Relaxed structures from a DFT study of a Si dangling bond (backed by three N) near the interface of Si3N4 on the polar faces of Al0.25Ga0.75N

They can include metastable forms and reference structures, such as a clean host or a free molecule. Learned potentials proposed many of the starting structures, and made any amorphous part.

A reaction's end (Al20Ga55H24N147Si50), relaxed in r2SCAN:
296
Lattice="11.4786 0 0 -0.4415 11.4701 0 -0.3003 -0.2072 23.7841" pbc="T T T"
H 7.298 10.306 0.011
N 10.204 1.19 0.478
N 0.063 6.62 0.55
N 9.189 4.398 0.694
N 7.001 1.974 0.784
N 3.847 2.705 0.829
N 0.762 3.511 0.838
N 6.091 5.017 0.778
N 2.137 8.889 0.833
N 10.572 9.67 0.817
N 4.318 11.068 0.761
N 1.645 0.407 0.943
N 3.112 5.796 0.946
N 8.311 7.359 0.918
N 5.253 8.032 0.905
N 7.477 10.415 1
Ga 8.753 2.488 1.24
Ga 10.151 7.846 1.324
Al 9.258 10.956 1.307
Ga 6.546 0.267 1.411
Ga 3.372 0.88 1.423
Al 0.413 1.669 1.35
Ga 5.698 3.176 1.4
Ga 2.59 4.086 1.45
Ga 10.967 4.864 1.401
Ga 7.843 5.561 1.444
Ga 1.804 7.042 1.374
Al 0.847 10.177 1.401
Al 4.771 6.263 1.451
Ga 6.996 8.626 1.533
Ga 3.912 9.324 1.483
N 9.234 10.929 3.228
N 0.364 1.746 3.267
N 8.797 2.506 3.251
N 10.973 4.836 3.313
N 10.109 7.833 3.287
N 0.867 10.066 3.314
N 6.534 0.198 3.362
N 3.498 0.945 3.373
N 5.668 3.312 3.357
N 2.583 4.047 3.399
N 7.831 5.538 3.367
N 4.831 6.322 3.371
N 1.744 7.104 3.37
N 6.954 8.605 3.444
N 3.904 9.313 3.411
Ga 1.691 0.435 3.905
Ga 10.103 1.233 3.935
Ga 7.004 2.003 3.923
Ga 9.209 4.278 3.945
Al 3.048 5.82 3.918
Ga 10.553 9.64 3.92
Ga 3.908 2.744 3.98
Ga 0.812 3.508 3.96
Al 6.093 5.048 3.969
Ga -0.026 6.602 3.985
Ga 8.338 7.335 3.968
Al 5.222 8.072 4.006
Al 2.144 8.849 3.987
Ga 7.461 10.426 3.959
Ga 4.351 11.135 4.023
N 3.002 5.837 5.844
N 1.696 0.452 5.882
N 10.1 1.22 5.889
N 6.991 1.95 5.897
N 3.898 2.743 5.923
N 0.778 3.536 5.916
N 9.255 4.293 5.897
N 6.109 5.036 5.855
N -0.028 6.552 5.937
N 8.338 7.353 5.906
N 5.194 8.123 5.886
N 2.167 8.846 5.89
N 10.539 9.645 5.874
N 7.425 10.448 5.913
N 4.372 11.122 5.977
Al 6.55 0.206 6.521
Ga 0.388 1.729 6.547
Ga 8.764 2.492 6.504
Ga 5.672 3.252 6.524
Ga 2.572 4.044 6.513
Al 10.985 4.795 6.514
Ga 7.877 5.551 6.489
Ga 4.777 6.314 6.509
Al 1.724 7.09 6.482
Ga 10.116 7.867 6.522
Ga 6.979 8.637 6.495
Al 3.895 9.359 6.514
Ga 0.835 10.138 6.539
Ga 9.214 10.908 6.532
Ga 3.455 0.956 6.551
N 6.536 0.21 8.427
N 8.757 2.497 8.448
N 10.991 4.786 8.411
N 7.826 5.548 8.427
N 1.727 7.092 8.372
N 6.944 8.619 8.44
N 3.921 9.323 8.405
N 3.42 0.995 8.515
N 0.417 1.691 8.521
N 5.63 3.279 8.484
N 2.61 4.002 8.475
N 4.827 6.311 8.469
N 10.105 7.906 8.465
N 0.847 10.185 8.515
N 9.211 10.908 8.486
Ga 9.198 4.307 9.021
Al 6.106 5.028 9.04
Ga -0.038 6.6 9.013
Ga 8.314 7.355 9.006
Al 5.221 8.086 9.02
Ga 10.086 1.229 9.099
Ga 6.98 1.993 9.08
Al 3.897 2.75 9.088
Ga 0.84 3.509 9.115
Ga 3.02 5.811 9.078
Ga 2.154 8.852 9.106
Ga 7.427 10.401 9.072
Ga 4.307 11.128 9.051
Al 1.718 0.447 9.16
Ga 10.559 9.687 9.179
N 9.191 4.31 10.948
N 6.123 5 10.936
N -0.018 6.642 10.936
N 8.34 7.378 10.916
N 5.206 8.085 10.908
N 10.061 1.291 11.046
N 3.896 2.759 10.988
N 2.96 5.838 11.027
N 7.425 10.406 11.036
N 4.256 11.045 10.992
N 1.685 0.449 11.088
N 7.034 1.979 11.053
N 0.81 3.487 11.114
N 2.177 8.802 11.077
N 10.555 9.751 11.2
Ga 10.97 4.866 11.504
Ga 4.778 6.272 11.545
Ga 6.458 0.164 11.57
Al 0.346 1.7 11.641
Al 8.779 2.575 11.568
Ga 5.662 3.227 11.613
Ga 7.854 5.619 11.573
Ga 10.096 7.896 11.591
Ga 6.978 8.592 11.554
Al 3.926 9.266 11.601
Ga 3.474 0.965 11.696
Al 1.666 7.067 11.671
Ga 9.125 11.019 11.741
Ga 2.591 4.051 11.754
Ga 0.938 10.112 11.863
H 0.216 1.498 13.217
H 3.742 1.132 13.281
N 6.067 0.003 13.397
N 8.929 2.941 13.38
N 10.805 5.202 13.431
N 4.993 6.109 13.448
N 6.971 8.271 13.441
N 8.075 5.763 13.493
N 1.386 7.149 13.544
N 9.988 7.815 13.483
N 2.915 4.274 13.627
N 4.054 8.693 13.556
N 5.543 3.145 13.707
N 8.999 -0.011 13.792
N 1.557 9.827 13.811
H 6.515 3.394 13.925
H -0.014 4.529 13.855
Si 9.17 4.562 13.891
H 4.257 9.628 13.948
Si 8.393 7.415 13.997
Si 5.482 7.616 14.043
Si -0.22 6.844 14.116
Si 4.511 4.652 14.176
H 0.424 2.617 14.276
Si 2.375 8.343 14.309
H 9.29 10.957 14.348
Si 5.56 1.334 14.418
Si 8.819 1.705 14.546
Si 6.925 11.19 14.462
N 0.531 3.362 14.979
N 7.229 1.394 15.112
Si 2.139 3.891 15.091
Si 0.862 10.583 15.107
N 1.484 0.786 15.364
N 10.638 10.627 15.544
N 9.268 4.371 15.572
N 3.314 2.707 15.665
N 8.456 7.861 15.7
N 4.635 0.461 15.762
N 10.063 1.828 15.759
N 5.701 7.632 15.767
N 6.545 10.182 15.752
N 4.625 4.813 15.909
N -0.421 6.786 15.872
Si 10.624 3.43 16.024
N 2.797 8.039 15.992
Si -0.137 0.791 16.133
Si 2.983 1.148 16.125
H 9.368 5.256 16.057
N 1.901 5.243 16.219
Si 7.042 8.623 16.282
H 6.472 5.562 16.547
H 7.812 4.572 16.581
Si 4.358 7.916 16.739
N 1.27 10.011 16.746
Si 4.452 3.308 16.798
Si 9.774 7.596 16.773
Si 5.256 10.863 16.778
H 6.378 2.058 16.898
Si 3.38 5.382 17.041
Si 0.469 5.748 17.009
N 7.1 5.04 17.163
Si -0.377 10.197 17.168
Si 2.496 9.152 17.449
N 4.236 9.564 17.372
N 11.058 4.192 17.47
N 5.666 2.393 17.556
H 6.549 4.271 17.557
N 2.583 1.333 17.779
N 10.289 8.921 17.812
N -0.15 0.327 17.86
N 4.003 6.682 17.926
N 6.84 0.137 18.025
N 3.446 3.983 18.027
N 9.328 6.451 17.961
N 7.153 8.845 17.972
H 2.052 0.586 18.201
H 6.452 6.744 18.325
N 0.572 6.749 18.432
Si 7.827 5.966 18.654
Si 2.663 2.705 18.796
Si 7.372 10.381 18.752
Si 10.06 3.884 18.929
Si 5.892 1.281 19.008
N 9.651 2.207 18.994
H 8.645 2.175 19.119
Si 10.526 6.51 19.227
N 2.101 8.834 19.181
Si 10.371 0.682 19.289
N 8.394 4.443 19.307
N 8.984 10.687 19.386
Si 6.551 8.011 19.464
Si 10.111 9.3 19.521
Si 4.271 6.288 19.657
N 4.998 -0.081 19.806
N 1.313 3.01 19.84
Si 1.586 7.257 19.787
N 3.855 2.275 19.939
N 10.95 4.982 19.929
N 5.43 4.898 19.99
N 2.557 5.851 20.108
N 4.915 7.907 20.081
N 6.426 2.484 20.218
N 7.559 6.84 20.207
N 9.93 7.777 20.197
N 6.66 9.693 20.162
N 2.159 0.311 20.364
Si 7.137 4.056 20.359
Si 1.735 10.05 20.435
Si 1.135 4.649 20.467
N -0.011 9.892 20.454
Si 3.795 0.718 20.648
Si 4.908 3.368 20.593
Si 4.836 9.686 20.64
Si 1.139 1.578 20.924
N 11.005 0.917 21.022
H -0.365 10.7 20.981
N 0.728 7.364 21.431
Si 8.73 7.381 21.362
H 0.181 8.225 21.394
N 3.163 9.861 21.515
Si 7.288 10.071 21.753
N 8.375 0.283 22.002
N 7.349 4.31 22.085
N 0.796 4.816 22.185
N 9.579 6.021 22.244
N 8.276 8.775 22.214
H 7.568 0.818 22.344
N 4.093 0.93 22.324
N 4.515 3.637 22.252
N 5.557 10.124 22.255
Si 9.815 1.245 22.38
N 1.685 2.281 22.404
N 10.118 3.029 22.385
H 5.464 6.125 22.393
Si -0.137 6.23 22.51
Si 8.977 4.404 22.705
Si 5.761 4.741 22.813
Si 4.074 10.806 22.79
Si 3.439 2.398 22.893
Si 0.384 3.34 22.897
H 1.91 8.657 23.595
H 10.193 9.435 23.577
H 7.954 7.312 23.691
H 4.983 7.882 23.668

A reaction's end (Al20Ga55H24N147Si50), relaxed in r2SCAN:
296
Lattice="11.4786 0 0 -0.4415 11.4701 0 -0.3003 -0.2072 23.7841" pbc="T T T"
H 7.281 10.311 0.013
N 10.201 1.193 0.475
N 0.051 6.624 0.544
N 9.184 4.401 0.686
N 6.996 1.974 0.78
N 3.841 2.705 0.836
N 0.756 3.512 0.844
N 6.092 5.019 0.772
N 2.131 8.89 0.833
N 10.567 9.673 0.814
N 4.311 11.07 0.769
N 1.641 0.408 0.941
N 3.107 5.797 0.944
N 8.307 7.362 0.915
N 5.248 8.034 0.904
N 7.472 10.416 0.999
Ga 8.747 2.49 1.24
Ga 10.145 7.85 1.325
Al 9.253 10.96 1.306
Ga 6.542 0.271 1.416
Ga 3.365 0.882 1.431
Al 0.409 1.669 1.353
Ga 5.694 3.18 1.399
Ga 10.96 4.866 1.401
Ga 7.84 5.564 1.444
Al 4.768 6.263 1.449
Ga 1.798 7.042 1.372
Al 0.843 10.179 1.403
Ga 2.585 4.088 1.454
Ga 6.991 8.626 1.535
Ga 3.907 9.323 1.487
N 8.793 2.508 3.249
N 9.23 10.93 3.225
N 0.361 1.746 3.267
N 10.969 4.839 3.311
N 10.105 7.835 3.286
N 0.864 10.068 3.315
N 6.531 0.199 3.364
N 3.494 0.946 3.378
N 5.666 3.314 3.355
N 2.58 4.048 3.401
N 7.828 5.54 3.365
N 4.828 6.322 3.369
N 1.74 7.105 3.368
N 6.951 8.606 3.443
N 3.9 9.313 3.413
Ga 1.687 0.436 3.911
Ga 10.1 1.234 3.936
Ga 7.001 2.006 3.926
Ga 9.205 4.279 3.947
Al 3.045 5.822 3.919
Ga 10.549 9.642 3.921
Ga 3.906 2.745 3.982
Ga 0.808 3.51 3.961
Al 6.09 5.05 3.97
Ga -0.03 6.603 3.986
Ga 8.335 7.336 3.97
Al 5.219 8.072 4.007
Al 2.14 8.849 3.988
Ga 7.459 10.427 3.961
Ga 4.348 11.136 4.026
N 3 5.837 5.844
N 1.694 0.453 5.884
N 10.097 1.221 5.888
N 6.989 1.951 5.897
N 3.897 2.744 5.924
N 0.776 3.537 5.915
N 9.254 4.294 5.896
N 6.108 5.036 5.854
N -0.03 6.552 5.936
N 8.337 7.353 5.906
N 5.193 8.123 5.887
N 2.166 8.846 5.89
N 10.537 9.645 5.873
N 7.424 10.449 5.914
N 4.371 11.122 5.978
Al 6.549 0.207 6.524
Ga 0.386 1.73 6.55
Ga 8.763 2.493 6.507
Ga 5.671 3.252 6.528
Ga 2.571 4.045 6.515
Al 10.983 4.796 6.516
Ga 7.875 5.551 6.492
Ga 4.776 6.313 6.511
Al 1.723 7.09 6.483
Ga 10.114 7.868 6.524
Ga 6.979 8.637 6.498
Al 3.894 9.359 6.516
Ga 0.832 10.138 6.541
Ga 9.212 10.909 6.535
Ga 3.454 0.956 6.553
N 6.537 0.211 8.428
N 8.757 2.497 8.449
N 10.991 4.785 8.411
N 7.826 5.548 8.428
N 1.726 7.091 8.372
N 6.946 8.62 8.442
N 3.922 9.323 8.405
N 3.421 0.995 8.515
N 0.416 1.693 8.52
N 5.631 3.278 8.486
N 2.61 4.001 8.475
N 4.828 6.31 8.47
N 10.105 7.906 8.465
N 0.845 10.185 8.513
N 9.211 10.909 8.487
Ga 9.199 4.307 9.025
Al 6.107 5.027 9.045
Ga -0.039 6.599 9.017
Ga 8.315 7.353 9.01
Al 5.222 8.085 9.021
Ga 10.086 1.23 9.103
Ga 6.981 1.993 9.087
Al 3.897 2.75 9.091
Ga 0.84 3.509 9.12
Ga 3.02 5.81 9.079
Ga 2.153 8.852 9.103
Ga 7.427 10.403 9.077
Ga 4.309 11.13 9.055
Al 1.717 0.447 9.158
Ga 10.559 9.687 9.182
N 9.193 4.31 10.949
N 6.126 4.997 10.94
N -0.018 6.642 10.937
N 8.342 7.374 10.919
N 5.21 8.084 10.907
N 10.064 1.292 11.047
N 3.897 2.757 10.989
N 2.962 5.838 11.025
N 7.428 10.408 11.039
N 4.26 11.047 10.994
N 1.683 0.447 11.08
N 7.038 1.979 11.06
N 0.813 3.486 11.118
N 2.176 8.803 11.07
N 10.555 9.749 11.201
Ga 10.971 4.865 11.511
Ga 4.78 6.27 11.543
Ga 6.46 0.165 11.58
Al 0.349 1.698 11.642
Al 8.785 2.577 11.578
Ga 5.661 3.224 11.621
Ga 7.858 5.614 11.582
Ga 10.096 7.896 11.597
Ga 6.983 8.592 11.553
Al 3.925 9.267 11.591
Ga 3.469 0.963 11.7
Al 1.667 7.068 11.666
Ga 9.129 11.021 11.747
Ga 2.596 4.05 11.758
Ga 0.939 10.114 11.86
H 0.227 1.483 13.218
H 3.697 1.114 13.277
N 6.083 0.011 13.411
N 8.953 2.945 13.387
N 10.811 5.204 13.434
N 4.996 6.115 13.446
N 6.978 8.278 13.441
N 8.079 5.761 13.501
N 1.391 7.154 13.536
N 9.988 7.816 13.492
N 4.05 8.704 13.535
N 2.928 4.275 13.63
N 5.547 3.143 13.71
N 9.02 -0.007 13.794
N 1.56 9.832 13.805
H 6.516 3.401 13.929
H -0.007 4.531 13.858
Si 9.178 4.569 13.921
H 4.253 9.637 13.931
Si 8.393 7.41 14.003
Si 5.476 7.632 14.023
Si -0.213 6.844 14.113
Si 4.518 4.664 14.188
H 0.438 2.609 14.279
Si 2.377 8.348 14.3
H 9.313 10.96 14.346
Si 5.599 1.346 14.44
Si 6.95 11.189 14.469
Si 8.846 1.715 14.559
N 0.547 3.358 14.975
N 7.26 1.386 15.127
Si 2.153 3.889 15.091
Si 0.878 10.588 15.107
N 1.506 0.787 15.378
N 10.653 10.629 15.539
N 9.301 4.356 15.583
N 3.338 2.724 15.685
N 5.672 7.681 15.732
N 8.448 7.839 15.719
N 4.65 0.466 15.764
N 10.088 1.826 15.778
N 6.581 10.19 15.776
H 7.288 3.781 15.918
H 6.674 4.188 15.884
N 4.618 4.846 15.927
N -0.395 6.801 15.867
Si 10.649 3.438 16.032
N 2.797 8.047 15.983
Si -0.115 0.788 16.144
Si 3.005 1.163 16.135
H 9.105 5.118 16.215
N 1.898 5.246 16.204
Si 7.031 8.612 16.286
H 6.748 6.109 16.701
Si 4.351 7.919 16.735
N 1.275 10.006 16.747
Si 4.476 3.341 16.825
Si 9.796 7.581 16.76
Si 5.261 10.865 16.774
H 6.378 2.089 16.938
Si 3.361 5.402 17.04
Si 0.476 5.75 17
Si -0.371 10.182 17.158
N 4.239 9.569 17.375
N -0.383 4.185 17.484
Si 2.503 9.153 17.451
N 5.642 2.376 17.588
N 6.688 5.978 17.697
N 2.582 1.344 17.786
N 10.291 8.908 17.805
N -0.143 0.298 17.868
H 6.026 5.246 17.885
N 3.944 6.713 17.945
N 6.845 0.133 18.031
N 3.441 4.009 18.042
N 9.433 6.419 17.962
N 7.107 8.8 17.992
H 2.026 0.605 18.19
N 0.631 6.749 18.432
H 8.761 2.141 18.556
Si 8.007 5.956 18.726
Si 7.37 10.372 18.741
Si 2.659 2.719 18.797
Si 10.116 3.865 18.944
Si 5.893 1.277 19.01
N 9.676 2.191 18.995
Si 10.608 6.515 19.24
N 2.111 8.848 19.192
Si 10.375 0.666 19.291
N 8.429 4.408 19.297
N 8.98 10.668 19.377
Si 6.524 8.088 19.52
Si 10.113 9.292 19.509
Si 4.269 6.275 19.664
N 4.981 -0.078 19.809
N 1.306 3.015 19.847
Si 1.625 7.262 19.793
N 10.982 4.982 19.943
N 3.832 2.29 19.959
N 5.424 4.894 20.016
N 7.536 6.864 20.133
N 4.911 7.906 20.093
N 6.409 2.466 20.233
N 2.576 5.851 20.151
N 9.928 7.766 20.187
N 6.647 9.727 20.168
Si 7.142 4.014 20.333
N 2.149 0.313 20.371
Si 1.726 10.056 20.439
Si 1.16 4.651 20.492
N -0.02 9.886 20.458
Si 3.782 0.732 20.65
Si 4.901 3.367 20.61
Si 4.803 9.715 20.648
Si 1.134 1.583 20.926
N 10.998 0.921 21.015
H -0.379 10.693 20.983
Si 8.719 7.38 21.34
N 0.725 7.361 21.421
H 0.182 8.225 21.381
N 3.15 9.861 21.528
Si 7.274 10.084 21.764
N 8.37 0.281 22.011
N 7.351 4.307 22.061
N 0.796 4.821 22.203
N 9.563 6.022 22.225
N 8.241 8.76 22.189
H 7.564 0.823 22.344
N 4.083 0.933 22.328
N 4.511 3.636 22.267
N 5.543 10.133 22.257
Si 9.811 1.249 22.377
N 1.677 2.284 22.409
N 10.117 3.032 22.381
H 5.475 6.13 22.393
Si -0.146 6.234 22.507
Si 8.969 4.401 22.698
Si 5.764 4.742 22.805
Si 4.061 10.813 22.802
Si 3.432 2.4 22.901
Si 0.379 3.342 22.905
H 1.907 8.661 23.595
H 10.203 9.44 23.574
H 7.95 7.312 23.688
H 4.977 7.883 23.667

A reaction's end (Al20Ga55H24N147Si50), relaxed in r2SCAN:
296
Lattice="11.4786 0 0 -0.4415 11.4701 0 -0.3003 -0.2072 23.7841" pbc="T T T"
H 7.26 10.322 0.031
N 10.196 1.199 0.478
N 0.044 6.63 0.546
N 9.174 4.407 0.688
N 6.988 1.981 0.786
N 3.827 2.715 0.841
N 0.749 3.521 0.839
N 6.09 5.027 0.773
N 2.126 8.899 0.841
N 10.562 9.681 0.821
N 4.301 11.079 0.796
N 1.634 0.418 0.947
N 3.101 5.806 0.946
N 8.302 7.371 0.926
N 5.243 8.043 0.913
N 7.466 10.425 1.014
Ga 8.74 2.496 1.244
Ga 10.14 7.858 1.332
Al 9.249 10.968 1.313
Ga 6.533 0.28 1.43
Ga 3.356 0.895 1.442
Al 0.403 1.679 1.355
Ga 5.685 3.189 1.399
Ga 10.953 4.872 1.402
Ga 7.835 5.572 1.449
Ga 1.792 7.051 1.375
Al 0.839 10.188 1.411
Ga 2.577 4.099 1.457
Al 4.763 6.27 1.45
Ga 6.985 8.634 1.545
Ga 3.9 9.328 1.502
N 9.228 10.939 3.232
N 0.357 1.757 3.271
N 8.79 2.516 3.253
N 10.965 4.847 3.313
N 10.103 7.844 3.292
N 0.861 10.078 3.322
N 6.527 0.209 3.376
N 3.489 0.957 3.388
N 5.661 3.323 3.357
N 2.574 4.059 3.405
N 7.825 5.549 3.371
N 4.824 6.331 3.372
N 1.736 7.115 3.372
N 3.896 9.321 3.426
N 6.947 8.615 3.453
Ga 1.682 0.447 3.919
Ga 10.097 1.243 3.941
Ga 6.997 2.017 3.932
Al 3.041 5.832 3.923
Ga 10.548 9.651 3.929
Ga 3.901 2.756 3.987
Ga 0.804 3.519 3.966
Ga 9.202 4.287 3.951
Al 6.087 5.059 3.973
Ga -0.033 6.611 3.99
Ga 8.333 7.345 3.975
Al 5.216 8.08 4.015
Al 2.135 8.859 3.997
Ga 7.456 10.437 3.969
Ga 4.343 11.146 4.035
N 2.998 5.849 5.848
N 1.693 0.462 5.892
N 10.097 1.23 5.894
N 6.989 1.962 5.902
N 3.895 2.754 5.929
N 0.774 3.546 5.92
N 9.253 4.303 5.9
N 6.107 5.047 5.858
N -0.031 6.562 5.941
N 8.338 7.364 5.911
N 5.192 8.134 5.894
N 2.163 8.857 5.898
N 10.538 9.655 5.881
N 7.424 10.459 5.921
N 4.369 11.134 5.986
Al 6.549 0.217 6.53
Ga 8.762 2.503 6.513
Ga 5.67 3.263 6.53
Ga 2.568 4.055 6.518
Al 10.982 4.806 6.52
Ga 7.875 5.562 6.494
Ga 4.774 6.324 6.515
Al 1.72 7.101 6.49
Ga 10.114 7.878 6.532
Ga 6.979 8.646 6.501
Al 3.892 9.37 6.522
Ga 9.213 10.919 6.542
Ga 3.452 0.967 6.561
Ga 0.385 1.739 6.557
Ga 0.832 10.149 6.553
N 6.54 0.22 8.434
N 10.991 4.797 8.415
N 7.83 5.56 8.428
N 1.725 7.105 8.378
N 6.949 8.63 8.444
N 3.921 9.337 8.411
N 3.423 1.006 8.525
N 0.419 1.7 8.529
N 8.759 2.507 8.456
N 5.631 3.29 8.487
N 2.609 4.011 8.478
N 4.827 6.324 8.473
N 10.108 7.917 8.474
N 0.849 10.198 8.528
N 9.216 10.918 8.493
Ga 9.2 4.319 9.029
Al 6.11 5.04 9.04
Ga -0.037 6.609 9.026
Ga 8.317 7.364 9.016
Al 5.224 8.101 9.022
Ga 10.088 1.238 9.109
Ga 6.981 2.005 9.091
Al 3.898 2.764 9.093
Ga 0.838 3.519 9.123
Ga 3.018 5.821 9.081
Ga 2.156 8.863 9.118
Ga 7.432 10.411 9.079
Ga 4.311 11.14 9.06
Al 1.722 0.459 9.174
Ga 10.562 9.697 9.194
N 6.132 5.013 10.928
N -0.014 6.65 10.949
N 8.347 7.385 10.926
N 5.213 8.108 10.906
N 3.898 2.773 10.992
N 9.195 4.322 10.954
N 2.96 5.847 11.024
N 7.439 10.413 11.038
N 4.267 11.06 11.003
N 1.702 0.464 11.112
N 10.069 1.297 11.054
N 7.037 1.991 11.061
N 0.806 3.494 11.115
N 2.184 8.814 11.086
N 10.565 9.76 11.215
Ga 10.973 4.874 11.519
Ga 4.783 6.292 11.519
Ga 6.479 0.17 11.58
Al 8.786 2.585 11.571
Ga 5.665 3.25 11.625
Ga 7.857 5.626 11.585
Ga 10.102 7.904 11.608
Ga 6.986 8.602 11.563
Al 3.932 9.28 11.614
Ga 3.497 0.983 11.688
Al 0.35 1.712 11.657
Al 1.673 7.077 11.681
Ga 2.582 4.061 11.76
Ga 9.134 11.026 11.756
Ga 0.95 10.122 11.884
H 0.226 1.502 13.233
H 3.88 1.176 13.299
N 6.1 -0.024 13.402
N 8.956 2.945 13.378
N 4.992 6.144 13.403
N 6.982 8.281 13.449
N 10.821 5.199 13.451
N 8.081 5.763 13.508
N 9.992 7.812 13.501
N 2.889 4.279 13.623
N 1.393 7.166 13.554
N 4.058 8.713 13.563
N 5.542 3.188 13.687
N 9.016 -0.012 13.806
N 1.584 9.847 13.822
H 6.518 3.43 13.884
H 0.014 4.533 13.871
Si 9.18 4.565 13.915
Si 8.394 7.417 14.012
Si 5.482 7.633 14.036
H 4.256 9.648 13.96
Si -0.209 6.845 14.128
Si 4.47 4.717 14.153
H 0.479 2.631 14.313
Si 2.384 8.354 14.324
Si 5.506 1.316 14.374
H 9.319 10.967 14.357
Si 8.841 1.705 14.538
Si 6.941 11.19 14.491
N 0.584 3.361 15.028
N 7.233 1.403 15.102
Si 2.211 3.897 15.146
Si 0.92 10.621 15.126
N 1.55 0.821 15.398
N 10.687 10.658 15.532
N 9.251 4.338 15.584
N 4.633 0.397 15.721
N 3.468 2.752 15.702
N 8.454 7.857 15.723
N 10.086 1.83 15.758
N 4.483 4.976 15.838
N 5.688 7.651 15.754
N 6.587 10.181 15.799
N -0.408 6.793 15.881
H 7.087 3.087 16.032
Si 10.636 3.44 16.023
H 6.745 4.719 15.997
N 2.796 8.039 16.011
Si -0.092 0.817 16.132
Si 3.061 1.206 16.168
H 9.157 5.155 16.173
N 1.871 5.222 16.29
Si 7.026 8.591 16.307
N 6.599 3.855 16.51
Si 4.36 7.907 16.749
Si 4.699 3.425 16.815
Si 9.793 7.597 16.764
N 1.284 10.021 16.765
Si 5.25 10.85 16.783
H 6.139 1.76 17.047
Si 0.446 5.741 17.028
Si 3.37 5.409 17.052
Si -0.367 10.203 17.155
H 7.074 3.93 17.41
N 4.242 9.557 17.398
N 11.033 4.196 17.482
Si 2.508 9.16 17.467
N 5.411 2.081 17.678
N 2.559 1.379 17.793
H 6.788 6.116 17.77
N 10.292 8.925 17.803
N -0.154 0.323 17.866
N 3.574 4.028 18.046
N 9.385 6.442 17.96
N 4.026 6.702 17.964
N 7.082 8.742 18.028
N 6.844 0.076 18.068
H 1.862 0.725 18.117
N 0.584 6.74 18.461
H 8.678 2.114 18.609
Si 7.926 6.026 18.698
Si 2.718 2.755 18.778
Si 7.371 10.332 18.76
Si 10.037 3.874 18.909
N 9.613 2.197 18.998
Si 5.874 1.185 19.076
N 8.308 4.418 19.169
Si 10.555 6.507 19.25
N 2.099 8.841 19.207
Si 10.35 0.68 19.285
N 8.974 10.663 19.38
Si 10.109 9.296 19.511
Si 6.486 8.113 19.599
Si 4.255 6.259 19.673
N 1.31 3.036 19.802
Si 1.596 7.261 19.804
N 4.956 -0.117 19.877
N 10.897 4.963 19.944
N 3.787 2.295 20.022
N 5.424 4.887 20.03
N 2.548 5.847 20.132
N 4.88 7.902 20.148
N 6.393 2.456 20.24
N 7.492 6.862 20.151
N 9.889 7.771 20.187
N 6.635 9.733 20.202
Si 7.095 4.027 20.315
N 2.129 0.304 20.38
Si 1.111 4.644 20.466
N -0.037 9.882 20.475
Si 1.708 10.052 20.457
Si 4.889 3.354 20.626
Si 3.75 0.731 20.676
Si 4.759 9.703 20.7
Si 1.129 1.603 20.895
N 10.985 0.941 20.997
H -0.392 10.704 20.98
N 0.697 7.362 21.424
Si 8.698 7.381 21.356
H 0.16 8.23 21.387
N 3.115 9.845 21.574
Si 7.253 10.086 21.796
N 8.359 0.28 22.023
N 7.35 4.314 22.045
N 0.766 4.824 22.183
N 9.545 6.03 22.233
N 8.214 8.753 22.21
N 4.511 3.639 22.283
N 5.521 10.123 22.294
H 7.559 0.829 22.359
N 4.058 0.929 22.352
Si 9.803 1.254 22.376
N 1.662 2.297 22.392
N 10.103 3.034 22.385
H 5.471 6.137 22.396
Si -0.162 6.238 22.511
Si 8.958 4.402 22.699
Si 5.763 4.748 22.804
Si 4.036 10.814 22.832
Si 3.415 2.408 22.904
Si 0.367 3.346 22.899
H 1.908 8.676 23.604
H 10.206 9.45 23.581
H 7.942 7.326 23.7
H 4.971 7.901 23.676
